Computed values

Compound; Case; Theory; Result
CH3CH(CH3)OH* → CH3C(CH3)OH* + H* on Ru(0001) with 1.9 nm⁻² of preadsorbed 1,3-cyclohexadiene; 1.59 nm² cell, chd: 1,3-cyclohexadiene; rev-vdW-DF2; "C-H bond length in the transition state (breaking bond) 1.48 angstrom; ν_imag of the transition state (magnitude, slab frozen) 847 cm^-1; net Bader charge on the adsorbate in the activated complex -0.15 e; ZPE correction to the forward barrier -0.18 eV"
the reaction Rh(acac)2* + O* → Rh(CH3C(O)CHC(CH2)O)(acac)* + OH* on Rh(100); acac: acetylacetonate; rev-vdW-DF2; "C-H bond length in the transition state (breaking bond) 1.38 angstrom; forming H-O bond distance at the TS 1.20 angstrom; ν_imag of the transition state (magnitude, slab frozen) 1142 cm^-1; net Bader charge on the adsorbate in the activated complex -1.22 e; ZPE correction to the forward barrier -0.10 eV"